ZnAg5Ca2 [#63] by DFT-r2SCAN → average QTAIM atomic volume of Ca 15.0 Å^3, average QTAIM atomic volume of Ag 24.1 Å^3, average QTAIM atomic volume of Zn 25.2 Å^3
La4SnAsSe2 [P2/m] by r²SCAN+rVV10 → average QTAIM atomic volume of La 23.9 Å^3, average QTAIM atomic volume of Sn 41.7 Å^3, average QTAIM atomic volume of As 36.4 Å^3, average QTAIM atomic volume of Se 34.9 Å^3
TcCl4 [Pbca] by r²SCAN+rVV10 → average QTAIM atomic volume of Tc 12.5 Å^3, average QTAIM atomic volume of Cl 27.2 Å^3
AgCoTe2 [R-3m] by r²SCAN+rVV10 → average QTAIM atomic volume of Ag 29.2 Å^3, average QTAIM atomic volume of Co 11.8 Å^3, average QTAIM atomic volume of Te 28.3 Å^3
AgRb2ICl4 [#15] by r²SCAN+rVV10 → average QTAIM atomic volume of Rb 28.5 Å^3, average QTAIM atomic volume of Ag 30.5 Å^3, average QTAIM atomic volume of I 45.1 Å^3, average QTAIM atomic volume of Cl 35.4 Å^3
Pd3Y2P [#69] by DFT-r2SCAN → average QTAIM atomic volume of Y 15.1 Å^3, average QTAIM atomic volume of Pd 22.4 Å^3, average QTAIM atomic volume of P 20.5 Å^3
Al9Au2Ba3 [#71] by DFT-r2SCAN → average QTAIM atomic volume of Ba 28.9 Å^3, average QTAIM atomic volume of Au 37.6 Å^3, average QTAIM atomic volume of Al 19.9 Å^3
C16H12AgClN2O4S [P-1] by r²SCAN+rVV10 → average QTAIM atomic volume of Cl 5.4 Å^3
Ru5La2B4 [#69] by DFT-r2SCAN → average QTAIM atomic volume of La 19.7 Å^3, average QTAIM atomic volume of Ru 16.4 Å^3, average QTAIM atomic volume of B 9.2 Å^3
Zn5Mg12Ba2 [#166] by DFT-r2SCAN → average QTAIM atomic volume of Ba 30.9 Å^3, average QTAIM atomic volume of Mg 13.6 Å^3, average QTAIM atomic volume of Zn 39.3 Å^3
C11H15N3O3S [P-1] by r²SCAN+rVV10 → average QTAIM atomic volume of C 9.9 Å^3, average QTAIM atomic volume of H 5.7 Å^3, average QTAIM atomic volume of O 16.7 Å^3, average QTAIM atomic volume of N 12.9 Å^3, average QTAIM atomic volume of S 5.7 Å^3
Pt3Sc5 [#130] by DFT-r2SCAN → average QTAIM atomic volume of Sc 11.9 Å^3, average QTAIM atomic volume of Pt 33.4 Å^3
Rb3CoO4 [Imm2] by r²SCAN+U → average QTAIM atomic volume of Rb 26.7 Å^3, average QTAIM atomic volume of Co 8.3 Å^3, average QTAIM atomic volume of O 18.1 Å^3
InCoY2C [#123] by DFT-r2SCAN → average QTAIM atomic volume of Y 16.0 Å^3, average QTAIM atomic volume of Co 17.2 Å^3, average QTAIM atomic volume of In 33.1 Å^3, average QTAIM atomic volume of C 14.8 Å^3
Al6Zn2Sr [#123] by DFT-r2SCAN → average QTAIM atomic volume of Sr 18.6 Å^3, average QTAIM atomic volume of Zn 23.3 Å^3, average QTAIM atomic volume of Al 16.8 Å^3
Pd2Ca2As [#71] by DFT-r2SCAN → average QTAIM atomic volume of Ca 14.0 Å^3, average QTAIM atomic volume of Pd 24.6 Å^3, average QTAIM atomic volume of As 27.2 Å^3
MnCuSe4 [#14] by DFT-r2SCAN → average QTAIM atomic volume of Cu 12.5 Å^3, average QTAIM atomic volume of Mn 12.2 Å^3, average QTAIM atomic volume of Se 24.4 Å^3
AgPtBa2N [#123] by r²SCAN+rVV10 → average QTAIM atomic volume of Ba 26.5 Å^3, average QTAIM atomic volume of Pt 27.6 Å^3, average QTAIM atomic volume of Ag 33.4 Å^3, average QTAIM atomic volume of N 12.5 Å^3
Ag3GdTe3 [#148] by r²SCAN+rVV10 → average QTAIM atomic volume of Ag 21.6 Å^3, average QTAIM atomic volume of Gd 18.7 Å^3, average QTAIM atomic volume of Te 35.7 Å^3
Mn3SiO4F2 [#62] by r²SCAN+U → average QTAIM atomic volume of Mn 10.3 Å^3, average QTAIM atomic volume of Si 2.9 Å^3, average QTAIM atomic volume of O 14.7 Å^3, average QTAIM atomic volume of F 14.2 Å^3
ytterbium(II) chloride [#61] by DFT-r2SCAN → average QTAIM atomic volume of Yb 16.5 Å^3, average QTAIM atomic volume of Cl 29.0 Å^3
AlGaAu3Ba [#63] by DFT-r2SCAN → average QTAIM atomic volume of Ba 28.8 Å^3, average QTAIM atomic volume of Au 31.7 Å^3, average QTAIM atomic volume of Ga 16.4 Å^3, average QTAIM atomic volume of Al 8.0 Å^3
InPrK2I6 [#146] by r²SCAN+rVV10 → average QTAIM atomic volume of K 23.2 Å^3, average QTAIM atomic volume of Pr 21.8 Å^3, average QTAIM atomic volume of In 32.0 Å^3, average QTAIM atomic volume of I 57.2 Å^3
CaCu2ZnSi [Imm2] by DFT-r2SCAN → average QTAIM atomic volume of Ca 13.5 Å^3, average QTAIM atomic volume of Cu 17.1 Å^3, average QTAIM atomic volume of Zn 16.1 Å^3, average QTAIM atomic volume of Si 20.0 Å^3
Sn5Pt3Ba2 [#72] by DFT-r2SCAN → average QTAIM atomic volume of Ba 26.2 Å^3, average QTAIM atomic volume of Pt 27.4 Å^3, average QTAIM atomic volume of Sn 24.0 Å^3
potassium germanide [#142] by DFT-r2SCAN → average QTAIM atomic volume of K 24.3 Å^3, average QTAIM atomic volume of Ge 38.3 Å^3
C13H13NO5 [Pc] by r²SCAN+rVV10 → average QTAIM atomic volume of C 9.8 Å^3, average QTAIM atomic volume of H 4.8 Å^3, average QTAIM atomic volume of O 17.4 Å^3, average QTAIM atomic volume of N 10.5 Å^3
HfPoSe4 [#10] by r²SCAN+rVV10 → average QTAIM atomic volume of Hf 13.4 Å^3, average QTAIM atomic volume of Po 22.8 Å^3, average QTAIM atomic volume of Se 32.4 Å^3
TiZrCa2O6 [#14] by DFT-r2SCAN → average QTAIM atomic volume of Ca 11.6 Å^3, average QTAIM atomic volume of Zr 9.8 Å^3, average QTAIM atomic volume of Ti 6.8 Å^3, average QTAIM atomic volume of O 13.4 Å^3
Rh5Ta4As5 [#82] by DFT-r2SCAN → average QTAIM atomic volume of Ta 14.4 Å^3, average QTAIM atomic volume of Rh 19.1 Å^3, average QTAIM atomic volume of As 21.1 Å^3
BeCs2S2 [#14] by r²SCAN+rVV10 → average QTAIM atomic volume of Cs 38.9 Å^3, average QTAIM atomic volume of Be 2.3 Å^3, average QTAIM atomic volume of S 39.6 Å^3
AgSbP2S6 [#2] by r²SCAN+rVV10 → average QTAIM atomic volume of Ag 20.6 Å^3, average QTAIM atomic volume of Sb 21.6 Å^3, average QTAIM atomic volume of P 10.8 Å^3, average QTAIM atomic volume of S 26.4 Å^3